| formula | symmetry | theory | result |
|---|---|---|---|
| alpha-BaZr(PO4)2 | C2/m | DFT (r2SCAN) | barium electric field gradient (V_zz) -7.56 ×10²¹ V/m²; EFG asymmetry parameter η at the Ba site 0.24; magnitude of the Ba quadrupole coupling constant 43.1 MHz; highest Ba NQR frequency 21.8 MHz; zirconium electric field gradient (V_zz) -7.13 ×10²¹ V/m²; EFG asymmetry parameter η at the Zr site 0.37 |
| Bi12CrO20 | I23 | r2SCAN+U | ΔE_f -1.45 eV atom⁻¹ |
| tetragonal Al2Ir2NiCrTi2 | No. 115 | DFT (r2SCAN) | average Bader volume of Ti 9.1 Å³; average Bader volume of Cr 12.8 Å³; average Bader volume of Ni 14.2 Å³; average Bader volume of Ir 26.4 Å³; average Bader volume of Al 5.9 Å³ |
| rhombohedral ZrSc3Na3S8 | No. 166 | DFT (r2SCAN) | calculated minimum vertical gap between the valence and conduction bands 1.80 eV |